bare TiN(100), WF6 adsorbed on a full inhibitor layer of acetic acid (bound by AcOH → C2H3O2* + ½ H2; 5.6 per nm²), less one molecule per cell,, 1.78 nm² cell, gas at 10 Pa
functional: transition-state theory on r2SCAN+rVV10
remark: not checked against measurements; with estimated vibrations
log10 of the equilibrium fractional coverage of the molecular (non-dissociated) precursor state at 400 °C, ignoring its reactions: 0.0

Ni2Si in Pnma, no. 62, diffusion of interstitial H, highest TS for 2D diffusion in the (100) plane, H coordination: 2 Ni + 2 Si
functional: DFT-r2SCAN
shortest hydrogen-nickel distance: 1.56 Å
shortest hydrogen-silicon distance: 1.82 Å
distance from H to the nearest ideal Ni lattice site: 1.41 Å
jump length λ of the hydrogen atom: 2.45 Å

a-In-Zn-O (cation ratio In:Zn = 1:3), O atom (bonded to 1 In and 3 Zn; 3.72 Å from the defect) at interstitial H (charge -1; as a hydroxyl; nearest metals Zn at 2.4 Å, Zn at 2.4 Å, In at 2.5 Å, In at 2.6 Å and Zn at 3.4 Å)
functional: DFT-r2SCAN
remark: such values missed their lab check; a learned potential made the glass; it may ionize in a larger cell; metals trap two of the electrons, and in HSE06 such forms are almost never as stable as charge +1; the sign means little, as η is near 1
¹⁷O quadrupolar coupling constant C_Q: 1.36 MHz
electric-field-gradient (EFG) asymmetry η: 0.98

the gas-phase silylation Zn(C2H5)2 + Si2H6 → Zn(C2H5)(SiH3) + SiH3CH2CH3
functional: transition-state theory with Eckart tunneling on ωB97M-V//ωB97X-D3(BJ)
remark: not checked against measurements
high-pressure-limit log₁₀(reaction efficiency per collision) at 100 °C: -24.9
high-pressure-limit log₁₀(reaction efficiency per collision) at 200 °C: -20.9
high-pressure-limit log₁₀(reaction efficiency per collision) at 300 °C: -18.2
high-pressure-limit log₁₀(reaction efficiency per collision) at 400 °C: -16.3

reaction Mo(Cp)* + O* → Mo(cyclo[CCHCHCHCH])* + OH* on Mo(110)
functional: RPBE//rev-vdW-DF2
remark: the barrier may be far too high, as the path may not begin at the reactant's lowest pose
activation barrier from reactants adsorbed at infinite separation: 1.48 eV

gas-phase reaction AlCl2(NEt2) → AlHCl2 + EtN=CHMe
functional: ωB97M-V//PBE0-D3(BJ)
remark: not checked against measurements; the saddle lies below the separated products
enthalpy of activation at 298 K (one step): 139.4 kJ mol⁻¹
Gibbs free energy of activation at 298 K and 1 bar (one step): 142 kJ mol⁻¹
Gibbs free energy of activation at 500 K and 1 bar (one step): 143 kJ mol⁻¹
Gibbs free energy of activation at 700 K and 1 bar (one step): 143 kJ mol⁻¹

brookite TiO2 with 1 Sr for Ti and 1 O vacancy in 8 formula units, lowest arrangement found, stress-free, space group P1
functional: HSE06 on r2SCAN+rVV10 geometries
remark: not checked against measurements; the brookite cell is partly reconstructed; the brookite cell's phonons weren't tested
theoretical band gap E_g: 4.27 eV

diamond-cubic Ge in Fd-3m, no. 227, diffusion of interstitial Ni, path: the lowest for long-range travel, charge 0
functional: DFT-HSE06
remark: an unconfirmed saddle; the same calculation in r2SCAN missed its lab check
lowest principal value of the elastic dipole difference, saddle point minus orientation-averaged ground state (positive = expansive): -2.3 eV
intermediate principal component of the activation elastic dipole, saddle point minus orientation-averaged ground state (positive if it expands the crystal): -0.7 eV
ΔP_max, largest principal elastic dipole of the transition state after subtracting the orientation-averaged ground-state dipole (positive for dilatation of the crystal): -0.3 eV